Computed values

Task: estimate the DFT-PBEsol result for the (10-10) surface plane of Sn3Ni2IrLa3 in P-62m (thickness t = 19.2 Å).
Answer: density of states N(E) averaged over approximately EF ± 0.2 eV 0.518 states/eV per atom

Task: estimate the DFT-PBEsol result for the (10-11) surface of corundum-type V2O3 in R-3c (4.0 Å film).
Answer: density of states N(E) averaged over approximately EF ± 0.2 eV 0.580 states/eV per atom, spin polarisation near the Fermi level -2.20 % and largest single-site spin moment (m_max) 0.074 Bohr magnetons

Task: estimate the DFT (r2SCAN) result for the (001) surface plane of Ni4Nb in Imma (thickness t = 6.1 Å).
Answer: density of states N(E) averaged over approximately EF ± 0.2 eV 1.106 states/eV per atom

Task: estimate the DFT (r2SCAN) result for the (0001) surface plane of Mo6V in R-3m (thickness t = 6.3 Å).
Answer: density of states N(E) averaged over approximately EF ± 0.2 eV 0.942 states/eV per atom